Calculated properties

tetragonal La3Si2 (space group P4/mbm, No. 127) by r2SCAN+rVV10 => shear modulus 32 GPa, Young's modulus 82 GPa
rhombohedral BiLaO3 (space group R3c, No. 161) by HSE06 => theoretical least direct gap 4.62 eV, theoretical band gap with spin-orbit coupling 4.14 eV, density 7.37 g/cm³, energy above competing phases 89 meV/atom
tetragonal ZrSc3O (space group P4/mmm, No. 123), (100) face by r2SCAN+rVV10 => surface energy 1.34 J/m²
tetragonal TiCrPdO6 (space group P4_2nm, No. 102) by Boltzmann equation in r2SCAN+U (remark: without scattering by spins) => ratio of the best direction's lattice thermal conductivity to the worst's at 300 K by the Boltzmann equation in r2SCAN+U 1.00, lattice thermal conductivity in its worst direction at 300 K by the Boltzmann equation in r2SCAN+U 9.92 W/(m K), mean lattice thermal conductivity in r2SCAN+U at 300 K 9.92 W/(m K)
monoclinic Be5Te3Se2 (space group C2, No. 5), temperature: 600, bands: hse06, carriers: holes, doping: 19 by AMSET without the carriers' screening of phonons (r2SCAN's bands fitted to HSE06's, with spin-orbit coupling) => Seebeck coefficient with 10¹⁹ holes per cm³ at 600 K by AMSET 360 μV/K, peak power factor with holes at 600 K by AMSET 17.5 μW/(cm K²), peak power factor with holes at 600 K by AMSET along the best axis 19.0 μW/(cm K²), ratio of the best axis's peak power factor with holes at 600 K by AMSET to the worst axis's at that doping 1.2, peak figure of merit with holes at 600 K for an assumed lattice 0.65
calcite-type CrBO3 by r2SCAN+DMFT at 600 K with no U on the anions, paramagnetic, at long wavelengths => long-wave refractive index by DMFT 2.03
monoclinic Rb2TeS4 (space group C2/m, No. 12) by r2SCANh => theoretical band gap 2.36 eV
tetragonal HfLi2P2 (space group P-4m2, No. 115), temperature: 300 by Boltzmann equation in r2SCAN+rVV10 => mean lattice thermal conductivity in r2SCAN with dispersion forces at 300 K 6.77 W/(m K), lattice thermal conductivity in its worst direction at 300 K by the Boltzmann equation in r2SCAN 4.89 W/(m K), ratio of the best direction's lattice thermal conductivity to the worst's at 300 K by the Boltzmann equation in r2SCAN 1.58, mean width of the phonons, as a share of their frequency, at 300 K by the Boltzmann equation in r2SCAN 2.12 %, share of the lattice thermal conductivity that is tunnelling between modes at 300 K by the Boltzmann equation in r2SCAN 2.17 %